r2SCAN+rVV10 predicts that ZnGeSbP (space group Pna21) has a formation energy of -0.12 eV/atom.
PBEsol with the coupling to phonons predicts that Ti2InN MAX phase has a Sommerfeld coefficient γ of 7.19 mJ/(mol K²).
DFT-PBEsol predicts that ZrSiTe (space group P4/nmm) has a phonon-limited resistivity at 300 K along the best direction of 16.42 μΩ cm, a ratio of the highest to the lowest resistivity by direction of 4.31, a phonon-limited resistivity at 77 K by Ziman's formula of 2.62 μΩ cm, a rise of the phonon-limited resistivity with temperature at 300 K of 0.39 % per K, a Drude lifetime of the electrons at 300 K of 49.1 fs and a plasma energy in PBEsol of 2.12 eV.
DFT-r2SCAN predicts that SrCuSb2 (space group P4/nmm) has a density of 6.20 g/cm³, an energy above competing phases of 32 meV/atom, a cohesive energy of 3.29 eV/atom and a states at Fermi level of 0.44 per eV per atom.
DFT-r2SCAN predicts that La2YS (space group I4/mmm) has a formation energy of -1.04 eV/atom.
DFT-r2SCAN predicts that In3AsTe2Br2 (space group P3m1) has a net magnetic moment of 0.00 μB/atom.
DFT-HSE06 predicts that Mg4ScPS4 (space group P42/m) has a calculated least direct gap of 1.47 eV, a density of 2.80 g/cm³ and an energy above competing phases of 30 meV/atom.
r2SCAN+rVV10 gives CaAgCl3 (space group R3c) a calculated band gap of 3.25 eV.